Relaxed structures from a DFT study of interstitial C at the threading edge (a-type) dislocation in AlN (P63mc)

They can include metastable forms and reference structures, such as a clean host or a free molecule. Learned potentials proposed many of the starting structures, and made any amorphous part.

The defect in the perfect supercell (Al336CN336, net moment 2 μB), relaxed in r2SCAN:
673
Lattice="17.088 -18.8346 0 20.1949 18.8346 0 0 0 9.9566" pbc="T T T"
Al 17.138 -17.035 0.018
Al 32.605 -0.961 0.032
Al 35.748 -0.96 0.032
Al 31.021 1.799 0.018
N 15.568 -14.322 1.833
N 34.177 1.799 1.841
N 32.591 4.512 1.833
N 17.12 -17.028 1.899
N 18.649 -14.345 1.88
N 21.752 -14.35 1.884
N 20.199 -11.656 1.88
N 23.304 -11.66 1.884
N 10.866 -11.645 1.875
N 13.982 -11.649 1.869
N 17.098 -11.644 1.875
N 9.317 -8.961 1.88
N 12.427 -8.96 1.877
N 15.537 -8.96 1.876
N 18.647 -8.96 1.879
N 21.751 -8.967 1.883
N 24.856 -8.972 1.885
N 7.766 -6.275 1.884
N 10.874 -6.273 1.881
N 13.982 -6.272 1.88
N 17.091 -6.272 1.881
N 20.198 -6.274 1.883
N 23.303 -6.279 1.885
N 26.408 -6.283 1.887
N 29.513 -6.29 1.89
N 6.215 -3.588 1.886
N 9.321 -3.585 1.884
N 12.428 -3.584 1.883
N 15.536 -3.584 1.883
N 18.643 -3.585 1.883
N 21.75 -3.587 1.885
N 24.854 -3.59 1.887
N 27.96 -3.594 1.89
N 31.063 -3.606 1.896
N 1.557 -0.901 1.893
N 4.664 -0.899 1.888
N 7.769 -0.897 1.886
N 10.875 -0.896 1.884
N 13.982 -0.895 1.884
N 17.089 -0.896 1.884
N 20.195 -0.897 1.885
N 23.301 -0.898 1.886
N 26.406 -0.9 1.889
N 29.513 -0.902 1.893
N 32.62 -0.941 1.911
N 35.733 -0.941 1.911
N 3.116 1.792 1.89
N 6.219 1.793 1.886
N 9.323 1.793 1.885
N 12.429 1.793 1.885
N 15.535 1.793 1.885
N 18.642 1.793 1.885
N 21.747 1.792 1.886
N 24.852 1.792 1.887
N 27.954 1.791 1.89
N 31.038 1.806 1.899
N 7.769 4.483 1.885
N 10.875 4.482 1.886
N 13.982 4.482 1.886
N 17.089 4.481 1.886
N 20.195 4.481 1.886
N 23.302 4.482 1.886
N 26.407 4.483 1.885
N 29.51 4.488 1.88
N 9.321 7.171 1.886
N 12.428 7.17 1.887
N 15.535 7.169 1.887
N 18.642 7.169 1.887
N 21.749 7.17 1.886
N 24.855 7.172 1.885
N 27.96 7.177 1.881
N 10.873 9.858 1.887
N 13.981 9.857 1.888
N 17.089 9.857 1.889
N 20.196 9.858 1.888
N 23.303 9.859 1.886
N 26.408 9.865 1.884
N 15.534 12.544 1.891
N 18.643 12.544 1.891
N 21.752 12.545 1.889
N 24.857 12.553 1.886
N 17.088 15.229 1.894
N 20.202 15.23 1.895
N 23.305 15.242 1.89
Al 13.982 -15.195 2.338
Al 32.604 0.881 2.4
Al 35.749 0.881 2.399
Al 17.093 -15.236 2.472
Al 20.198 -15.246 2.473
Al 18.645 -12.55 2.467
Al 21.75 -12.556 2.472
Al 12.423 -12.54 2.456
Al 15.541 -12.54 2.456
Al 10.872 -9.854 2.467
Al 13.982 -9.855 2.463
Al 17.092 -9.853 2.466
Al 20.197 -9.862 2.47
Al 23.302 -9.867 2.473
Al 26.407 -9.871 2.476
Al 9.32 -7.169 2.471
Al 12.428 -7.168 2.469
Al 15.536 -7.167 2.469
Al 18.644 -7.168 2.47
Al 21.749 -7.174 2.473
Al 24.854 -7.179 2.475
Al 27.959 -7.184 2.478
Al 4.664 -4.488 2.477
Al 7.769 -4.483 2.474
Al 10.875 -4.48 2.472
Al 13.982 -4.479 2.471
Al 17.089 -4.48 2.472
Al 20.196 -4.482 2.473
Al 23.301 -4.486 2.475
Al 26.405 -4.49 2.478
Al 29.509 -4.498 2.481
Al 3.112 -1.799 2.479
Al 6.217 -1.795 2.476
Al 9.323 -1.793 2.474
Al 12.429 -1.792 2.473
Al 15.536 -1.791 2.473
Al 18.642 -1.792 2.474
Al 21.748 -1.794 2.475
Al 24.853 -1.797 2.477
Al 27.958 -1.8 2.479
Al 31.057 -1.814 2.493
Al 34.177 -1.818 2.504
Al 1.567 0.894 2.49
Al 4.667 0.895 2.477
Al 7.771 0.896 2.475
Al 10.876 0.897 2.474
Al 13.982 0.897 2.474
Al 17.089 0.897 2.474
Al 20.195 0.896 2.475
Al 23.3 0.895 2.476
Al 26.403 0.893 2.478
Al 29.504 0.893 2.491
Al 6.216 3.587 2.475
Al 9.322 3.586 2.475
Al 12.428 3.586 2.475
Al 15.535 3.586 2.475
Al 18.642 3.585 2.475
Al 21.749 3.585 2.475
Al 24.855 3.586 2.475
Al 27.961 3.587 2.474
Al 31.066 3.597 2.473
Al 7.767 6.276 2.474
Al 10.874 6.275 2.475
Al 13.981 6.274 2.476
Al 17.089 6.274 2.476
Al 20.196 6.274 2.476
Al 23.303 6.275 2.475
Al 26.409 6.277 2.473
Al 29.514 6.283 2.468
Al 12.427 8.963 2.477
Al 15.535 8.962 2.478
Al 18.643 8.962 2.478
Al 21.75 8.963 2.476
Al 24.857 8.965 2.474
Al 27.962 8.971 2.471
Al 13.979 11.65 2.479
Al 17.089 11.65 2.48
Al 20.198 11.65 2.479
Al 23.306 11.652 2.477
Al 26.411 11.658 2.474
Al 15.533 14.336 2.483
Al 18.644 14.337 2.483
Al 21.756 14.337 2.481
Al 20.208 17.022 2.492
N 13.982 -15.125 4.189
N 32.615 0.884 4.309
N 35.739 0.884 4.308
N 17.081 -15.245 4.376
N 20.195 -15.247 4.373
N 18.644 -12.553 4.368
N 21.75 -12.557 4.372
N 12.421 -12.527 4.355
N 15.544 -12.527 4.355
N 20.197 -9.863 4.37
N 23.302 -9.867 4.373
N 26.407 -9.87 4.375
N 10.871 -9.85 4.365
N 13.982 -9.847 4.362
N 17.093 -9.849 4.364
N 9.32 -7.168 4.37
N 12.428 -7.164 4.368
N 15.537 -7.164 4.368
N 18.644 -7.167 4.37
N 21.749 -7.174 4.373
N 24.854 -7.179 4.375
N 27.958 -7.183 4.377
N 4.665 -4.488 4.376
N 7.769 -4.482 4.373
N 10.875 -4.479 4.372
N 13.982 -4.478 4.371
N 17.089 -4.478 4.371
N 20.196 -4.481 4.373
N 23.301 -4.486 4.375
N 26.405 -4.49 4.377
N 29.509 -4.496 4.379
N 3.112 -1.799 4.379
N 6.217 -1.795 4.376
N 9.323 -1.792 4.374
N 12.429 -1.791 4.373
N 15.536 -1.79 4.373
N 18.642 -1.791 4.373
N 21.748 -1.794 4.374
N 24.853 -1.797 4.376
N 27.958 -1.8 4.379
N 31.06 -1.806 4.386
N 34.177 -1.804 4.4
N 1.555 0.893 4.388
N 4.664 0.895 4.376
N 7.77 0.896 4.375
N 10.876 0.897 4.374
N 13.982 0.898 4.374
N 17.089 0.898 4.374
N 20.195 0.897 4.374
N 23.301 0.895 4.375
N 26.406 0.893 4.377
N 29.516 0.892 4.389
N 6.214 3.587 4.374
N 9.321 3.586 4.374
N 12.428 3.586 4.375
N 15.535 3.586 4.375
N 18.642 3.586 4.375
N 21.749 3.585 4.375
N 24.856 3.585 4.375
N 27.964 3.586 4.373
N 31.078 3.589 4.376
N 7.767 6.276 4.374
N 10.874 6.275 4.375
N 13.981 6.275 4.376
N 17.089 6.275 4.376
N 20.196 6.275 4.375
N 23.303 6.275 4.375
N 26.41 6.276 4.372
N 29.515 6.28 4.368
N 12.427 8.963 4.377
N 15.535 8.963 4.377
N 18.643 8.963 4.377
N 21.75 8.964 4.376
N 24.858 8.965 4.374
N 27.963 8.97 4.371
N 13.98 11.652 4.379
N 17.089 11.651 4.379
N 20.197 11.652 4.379
N 23.306 11.652 4.376
N 26.411 11.658 4.374
N 15.535 14.341 4.383
N 18.643 14.341 4.383
N 21.755 14.339 4.379
N 20.205 17.029 4.386
Al 34.177 1.879 4.596
Al 15.525 -14.327 4.928
Al 13.982 -11.641 4.943
Al 32.634 4.507 4.928
Al 17.07 -17.048 4.959
Al 18.64 -14.348 4.96
Al 21.749 -14.35 4.962
Al 20.197 -11.657 4.959
Al 23.303 -11.661 4.962
Al 10.868 -11.643 4.95
Al 17.096 -11.642 4.95
Al 9.318 -8.96 4.958
Al 12.426 -8.958 4.954
Al 15.538 -8.957 4.954
Al 18.647 -8.959 4.958
Al 21.75 -8.968 4.961
Al 24.855 -8.972 4.964
Al 7.767 -6.275 4.962
Al 10.874 -6.272 4.96
Al 13.982 -6.271 4.958
Al 17.091 -6.271 4.959
Al 20.198 -6.274 4.961
Al 23.302 -6.279 4.964
Al 26.407 -6.284 4.966
Al 29.512 -6.29 4.968
Al 6.216 -3.588 4.965
Al 9.322 -3.585 4.962
Al 12.429 -3.584 4.961
Al 15.536 -3.583 4.961
Al 18.643 -3.584 4.962
Al 21.749 -3.587 4.963
Al 24.854 -3.591 4.965
Al 27.959 -3.595 4.968
Al 31.065 -3.603 4.969
Al 1.56 -0.903 4.972
Al 4.664 -0.899 4.966
Al 7.77 -0.897 4.964
Al 10.876 -0.896 4.963
Al 13.982 -0.895 4.963
Al 17.089 -0.896 4.963
Al 20.195 -0.896 4.964
Al 23.301 -0.898 4.965
Al 26.406 -0.9 4.967
Al 29.511 -0.905 4.972
Al 32.619 -0.895 4.96
Al 35.734 -0.895 4.96
Al 3.11 1.794 4.964
Al 6.217 1.793 4.964
Al 9.323 1.793 4.964
Al 12.429 1.793 4.964
Al 15.535 1.793 4.964
Al 18.642 1.793 4.964
Al 21.748 1.792 4.964
Al 24.853 1.792 4.965
Al 27.96 1.793 4.964
Al 31.089 1.786 4.96
Al 7.768 4.483 4.963
Al 10.875 4.482 4.964
Al 13.982 4.482 4.965
Al 17.089 4.481 4.965
Al 20.196 4.481 4.965
Al 23.303 4.482 4.964
Al 26.41 4.483 4.963
Al 29.519 4.485 4.96
Al 9.32 7.171 4.964
Al 12.427 7.17 4.965
Al 15.535 7.17 4.966
Al 18.642 7.17 4.966
Al 21.75 7.17 4.965
Al 24.856 7.172 4.963
Al 27.962 7.176 4.96
Al 10.872 9.859 4.966
Al 13.981 9.858 4.967
Al 17.089 9.858 4.967
Al 20.197 9.858 4.967
Al 23.304 9.859 4.965
Al 26.409 9.864 4.962
Al 15.534 12.546 4.97
Al 18.643 12.546 4.97
Al 21.753 12.546 4.967
Al 24.858 12.552 4.965
Al 17.089 15.236 4.98
Al 20.2 15.232 4.969
Al 23.306 15.241 4.967
N 34.177 2.32 6.353
N 15.573 -14.269 6.845
N 10.853 -11.626 6.849
N 13.982 -11.631 6.847
N 17.111 -11.625 6.849
N 32.586 4.565 6.845
N 17.104 -17.062 6.872
N 18.647 -14.35 6.859
N 21.752 -14.349 6.862
N 20.201 -11.656 6.859
N 23.304 -11.66 6.862
N 9.313 -8.955 6.857
N 12.425 -8.954 6.855
N 15.54 -8.954 6.855
N 18.652 -8.954 6.857
N 21.752 -8.967 6.861
N 24.856 -8.972 6.864
N 7.765 -6.274 6.862
N 10.873 -6.271 6.859
N 13.982 -6.27 6.858
N 17.092 -6.27 6.859
N 20.2 -6.272 6.861
N 23.303 -6.279 6.863
N 26.407 -6.285 6.866
N 29.51 -6.298 6.867
N 6.216 -3.588 6.864
N 9.321 -3.585 6.862
N 12.428 -3.583 6.861
N 15.536 -3.583 6.861
N 18.643 -3.584 6.862
N 21.75 -3.586 6.863
N 24.853 -3.591 6.865
N 27.957 -3.598 6.868
N 31.054 -3.63 6.867
N 32.576 -0.972 6.866
N 35.777 -0.971 6.865
N 1.567 -0.909 6.874
N 4.667 -0.899 6.866
N 7.77 -0.896 6.864
N 10.876 -0.896 6.863
N 13.982 -0.895 6.862
N 17.089 -0.895 6.862
N 20.195 -0.896 6.863
N 23.3 -0.898 6.864
N 26.403 -0.901 6.867
N 29.502 -0.91 6.874
N 3.125 1.796 6.863
N 6.221 1.794 6.863
N 9.324 1.793 6.863
N 12.429 1.793 6.863
N 15.535 1.793 6.863
N 18.642 1.793 6.864
N 21.747 1.793 6.864
N 24.849 1.792 6.864
N 27.946 1.794 6.863
N 31.054 1.772 6.872
N 7.769 4.483 6.863
N 10.875 4.482 6.864
N 13.982 4.481 6.864
N 17.089 4.481 6.864
N 20.195 4.481 6.864
N 23.301 4.482 6.864
N 26.407 4.483 6.862
N 29.512 4.483 6.859
N 9.321 7.171 6.864
N 12.428 7.169 6.865
N 15.535 7.169 6.865
N 18.642 7.169 6.865
N 21.749 7.17 6.864
N 24.855 7.172 6.863
N 27.959 7.176 6.859
N 10.872 9.856 6.865
N 13.981 9.856 6.867
N 17.089 9.856 6.867
N 20.196 9.856 6.866
N 23.304 9.857 6.864
N 26.408 9.865 6.862
N 15.534 12.541 6.869
N 18.643 12.541 6.869
N 21.755 12.538 6.866
N 24.857 12.552 6.864
N 17.088 15.229 6.878
N 20.21 15.205 6.867
N 23.308 15.238 6.868
Al 17.086 -15.246 7.438
Al 18.645 -12.551 7.444
Al 12.407 -12.495 7.436
Al 15.558 -12.494 7.435
Al 20.198 -9.862 7.448
Al 10.866 -9.843 7.445
Al 13.982 -9.842 7.442
Al 17.099 -9.842 7.445
Al 9.319 -7.166 7.45
Al 12.428 -7.163 7.447
Al 15.537 -7.163 7.447
Al 18.646 -7.165 7.449
Al 13.982 -4.478 7.45
C 34.176 1.487 7.366
Al 31.073 3.588 7.438
Al 29.514 6.282 7.444
Al 27.962 8.971 7.449
Al 20.2 -15.245 7.451
Al 13.982 -15.029 7.451
Al 21.751 -12.556 7.45
Al 23.302 -9.867 7.452
Al 26.407 -9.872 7.454
Al 21.749 -7.174 7.451
Al 24.853 -7.179 7.454
Al 27.956 -7.188 7.456
Al 4.667 -4.49 7.455
Al 7.769 -4.482 7.452
Al 10.875 -4.479 7.451
Al 17.09 -4.478 7.45
Al 20.196 -4.481 7.452
Al 23.3 -4.486 7.453
Al 26.403 -4.492 7.456
Al 29.502 -4.51 7.459
Al 31.033 -1.854 7.459
Al 3.121 -1.804 7.46
Al 6.22 -1.795 7.455
Al 9.323 -1.792 7.452
Al 12.429 -1.791 7.452
Al 15.536 -1.791 7.451
Al 18.642 -1.792 7.452
Al 21.747 -1.794 7.453
Al 24.85 -1.798 7.455
Al 27.949 -1.805 7.46
Al 34.176 -1.804 7.457
Al 1.589 0.891 7.453
Al 4.673 0.895 7.455
Al 7.772 0.897 7.453
Al 10.876 0.897 7.453
Al 13.982 0.897 7.452
Al 17.088 0.897 7.453
Al 20.194 0.896 7.453
Al 23.298 0.895 7.454
Al 26.397 0.893 7.455
Al 29.481 0.89 7.454
Al 6.216 3.587 7.452
Al 9.322 3.586 7.453
Al 12.428 3.586 7.453
Al 15.535 3.586 7.454
Al 18.642 3.585 7.454
Al 21.748 3.585 7.453
Al 24.854 3.586 7.453
Al 27.959 3.588 7.452
Al 7.768 6.276 7.452
Al 10.874 6.274 7.454
Al 13.981 6.274 7.454
Al 17.089 6.274 7.455
Al 20.196 6.274 7.454
Al 23.303 6.275 7.453
Al 26.408 6.277 7.451
Al 12.426 8.962 7.455
Al 15.535 8.961 7.456
Al 18.643 8.961 7.456
Al 21.751 8.962 7.455
Al 24.858 8.964 7.452
Al 13.979 11.648 7.457
Al 17.089 11.647 7.458
Al 20.198 11.648 7.457
Al 23.308 11.648 7.455
Al 26.411 11.658 7.452
Al 15.533 14.333 7.461
Al 18.645 14.333 7.46
Al 21.763 14.325 7.458
Al 20.232 16.981 7.459
Al 32.433 0.734 7.603
Al 35.919 0.735 7.603
N 17.098 -15.253 9.336
N 13.982 -15.205 9.337
N 18.644 -12.552 9.345
N 12.422 -12.529 9.332
N 15.542 -12.528 9.332
N 10.871 -9.851 9.345
N 17.093 -9.85 9.345
N 20.197 -9.863 9.348
N 13.982 -9.85 9.342
N 9.321 -7.168 9.349
N 12.428 -7.165 9.347
N 15.536 -7.165 9.347
N 18.644 -7.167 9.348
N 13.982 -4.478 9.349
N 17.089 -4.479 9.35
N 31.061 3.58 9.337
N 29.515 6.281 9.345
N 27.963 8.97 9.349
N 20.2 -15.248 9.352
N 21.75 -12.556 9.35
N 23.302 -9.867 9.351
N 26.407 -9.871 9.353
N 21.748 -7.175 9.351
N 24.853 -7.179 9.353
N 27.957 -7.185 9.355
N 4.666 -4.49 9.355
N 7.77 -4.483 9.352
N 10.875 -4.479 9.35
N 20.196 -4.481 9.351
N 23.3 -4.486 9.353
N 26.403 -4.492 9.355
N 29.505 -4.503 9.358
N 3.117 -1.802 9.359
N 6.219 -1.796 9.354
N 9.323 -1.792 9.352
N 12.429 -1.791 9.351
N 15.536 -1.791 9.351
N 18.642 -1.792 9.352
N 21.747 -1.794 9.353
N 24.851 -1.798 9.355
N 27.953 -1.804 9.359
N 31.05 -1.828 9.36
N 34.177 -1.807 9.362
N 1.58 0.889 9.353
N 4.672 0.894 9.354
N 7.772 0.896 9.353
N 10.876 0.897 9.352
N 13.982 0.898 9.352
N 17.088 0.897 9.352
N 20.194 0.896 9.353
N 23.298 0.895 9.353
N 26.398 0.892 9.355
N 29.49 0.887 9.354
N 6.216 3.586 9.352
N 9.322 3.586 9.353
N 12.428 3.586 9.353
N 15.535 3.586 9.353
N 18.642 3.586 9.353
N 21.748 3.585 9.353
N 24.854 3.585 9.353
N 27.958 3.585 9.352
N 7.767 6.276 9.352
N 10.874 6.275 9.353
N 13.981 6.274 9.354
N 17.089 6.274 9.354
N 20.196 6.274 9.354
N 23.303 6.275 9.353
N 26.409 6.276 9.351
N 12.426 8.963 9.355
N 15.534 8.962 9.356
N 18.643 8.962 9.355
N 21.751 8.963 9.354
N 24.858 8.964 9.352
N 13.979 11.65 9.357
N 17.089 11.65 9.358
N 20.198 11.65 9.357
N 23.308 11.65 9.355
N 26.412 11.658 9.352
N 15.531 14.336 9.361
N 18.646 14.336 9.361
N 21.76 14.333 9.358
N 20.215 17.008 9.36
N 32.532 0.83 9.476
N 35.822 0.83 9.476
Al 34.177 1.764 9.804
Al 15.561 -14.326 9.911
Al 18.647 -14.346 9.935
Al 21.752 -14.349 9.941
Al 20.198 -11.657 9.937
Al 23.303 -11.66 9.941
Al 10.868 -11.644 9.934
Al 13.982 -11.645 9.927
Al 17.096 -11.643 9.934
Al 9.318 -8.961 9.938
Al 12.427 -8.958 9.934
Al 15.537 -8.958 9.934
Al 18.647 -8.96 9.937
Al 21.75 -8.968 9.94
Al 24.855 -8.972 9.942
Al 7.767 -6.276 9.941
Al 10.874 -6.272 9.938
Al 13.982 -6.271 9.937
Al 17.09 -6.272 9.938
Al 20.197 -6.274 9.94
Al 23.301 -6.28 9.942
Al 26.406 -6.285 9.944
Al 29.511 -6.294 9.948
Al 6.217 -3.589 9.943
Al 9.322 -3.585 9.941
Al 12.429 -3.584 9.94
Al 15.536 -3.584 9.939
Al 18.643 -3.585 9.94
Al 21.748 -3.587 9.942
Al 24.853 -3.591 9.944
Al 27.956 -3.597 9.947
Al 1.563 -0.906 9.949
Al 4.667 -0.9 9.945
Al 7.771 -0.897 9.943
Al 10.876 -0.896 9.941
Al 13.982 -0.895 9.941
Al 17.089 -0.896 9.941
Al 20.195 -0.897 9.942
Al 23.3 -0.898 9.943
Al 26.403 -0.902 9.946
Al 29.507 -0.907 9.949
Al 3.124 1.792 9.946
Al 6.221 1.793 9.943
Al 9.324 1.793 9.942
Al 12.429 1.793 9.942
Al 15.535 1.793 9.942
Al 18.641 1.793 9.942
Al 21.747 1.792 9.943
Al 24.849 1.792 9.944
Al 27.946 1.791 9.946
Al 7.769 4.483 9.942
Al 10.875 4.482 9.943
Al 13.982 4.482 9.943
Al 17.089 4.481 9.943
Al 20.195 4.481 9.943
Al 23.301 4.482 9.943
Al 26.407 4.483 9.942
Al 29.512 4.487 9.935
Al 32.598 4.508 9.911
Al 9.32 7.171 9.943
Al 12.427 7.17 9.944
Al 15.535 7.169 9.944
Al 18.642 7.169 9.944
Al 21.75 7.17 9.943
Al 24.856 7.172 9.942
Al 27.962 7.176 9.938
Al 10.872 9.857 9.944
Al 13.98 9.857 9.945
Al 17.089 9.857 9.946
Al 20.197 9.857 9.945
Al 23.305 9.858 9.944
Al 26.41 9.864 9.941
Al 15.534 12.543 9.948
Al 18.643 12.543 9.948
Al 21.754 12.542 9.947
Al 24.859 12.552 9.943
Al 17.088 15.228 9.949
Al 23.308 15.239 9.947
Al 31.058 -3.615 9.953
Al 20.207 15.22 9.953
